First-principles data

Q: What does r²SCAN give for the recoil ejection of Cl from the surface of Si(100)-(2×1) surface with one OH and one H per dimer (all OH on one side of the dimer row) after substitution of Cl for OH at 1.7 sites/nm² (T = 0 K, cell area A = 1.18 nm², outward recoil ⊥ surface, Cl bound to 1 surface Si, height −0.10 Å relative to the topmost atom)?
A: The length of its Cl-Si bond to the surface (before the kick) is 2.10 Å and the Bader charge of the kicked Cl (before the kick) is -0.76 e.